Computed values

formula, symmetry, theory, result
Mg2Ga2Se4S, "P-3m1, No. 164", r²SCAN+rVV10, minimum gallium–selenium bond distance d_min 2.30 Å; minimum magnesium–selenium bond distance d_min 2.63 Å; minimum magnesium–sulfur bond distance d_min 2.67 Å
Na5P3O10, "C2/c, No. 15", DFT-r2SCAN, minimum phosphorus–oxygen bond distance d_min 1.50 Å; minimum sodium–oxygen bond distance d_min 2.28 Å
BaMg2PtAg, I4mm, DFT-r2SCAN, minimum magnesium–platinum bond distance d_min 2.69 Å; minimum platinum–silver bond distance d_min 2.84 Å; minimum barium–platinum bond distance d_min 3.46 Å
Sr7TeI12, "R-3, No. 148", r²SCAN+rVV10, minimum strontium–iodine bond distance d_min 3.23 Å; minimum strontium–tellurium bond distance d_min 3.34 Å
Ta3MnRu2, "Cmmm, No. 65", DFT-r2SCAN, minimum tantalum–manganese bond distance d_min 2.63 Å; minimum tantalum–ruthenium bond distance d_min 2.68 Å
Cs2Cu3CrF12, R-3m, r²SCAN+U, minimum chromium–fluorine bond distance d_min 1.83 Å; minimum copper–fluorine bond distance d_min 1.91 Å; minimum cesium–fluorine bond distance d_min 3.07 Å
Cs2Pt3NpS6, Fmmm, r²SCAN+rVV10, minimum platinum–sulfur bond distance d_min 2.34 Å; minimum neptunium–sulfur bond distance d_min 2.72 Å; minimum cesium–sulfur bond distance d_min 3.36 Å
BaMg2ZnSe4, "Cmcm, No. 63", r²SCAN+rVV10, minimum zinc–selenium bond distance d_min 2.40 Å; minimum magnesium–selenium bond distance d_min 2.74 Å; minimum barium–selenium bond distance d_min 3.19 Å